Calculated properties

CrS2 in R3m, sheet, 2 layers by rMGGAC => ionization energy 5.93 eV
BiGaSe₃ (bismuth gallium selenide) in P2₁/m, No. 11, (001) facet, 20.0 Å film by r2SCAN => surface energy 0.34 J/m2
In₆Ga₂TeSe₅S₂ in Cm, No. 8 by rev-vdW-DF2 => density 5.133 g/cm³, mean distance to the nearest neighbour 2.611 Å, lattice constant a 33.35 Å, lattice constant b 3.991 Å, lattice constant c 6.894 Å, β of the conventional cell 94.06 °
CdZn₂SSe₂ (100) in I4̄m2, No. 119, 10.0 Å film by PBEsol => ionization energy 5.61 eV
Mg₂CdS₂Se (100) in Cmc2₁, No. 36, 18.5 Å film by r2SCAN => theoretical band gap 3.07 eV
NaNbRhIn intermetallic in F4̄3m, No. 216 by LDA (remark: doubtful) => mean electron mass 0.16 m_e
Sc₄InN₃ (scandium indium nitride) in P6₃/mmc, No. 194, neutral nitrogen vacancy defect (VN) (site 2 of 2), 48-atom cell, from the pure elements by SevenNet-0 (machine-learned potential) => defect formation energy 4.12 eV
Ga4Al4N7As in Cm by r2SCAN => lattice constant a 21.96 Å, lattice constant b 3.241 Å, lattice constant c 5.643 Å
CuInTe₂ (copper indium ditelluride) in I4̄2d, No. 122 by SG4 => theoretical gap between filled and empty levels 0.098 eV
FrK2NbO4 in I-42m, (100) surface, 13.0 Å film by r2SCAN => theoretical band gap 3.67 eV
NbTe₂ (niobium(IV) telluride) in P6₃/mmc, No. 194, sheet, 3 layers by r2SCAN => work function 4.73 eV
Sn₂Te₅ (tin telluride) in C2/m, No. 12, (100) facet, 5.8 Å film by r2SCAN => ionization energy 4.83 eV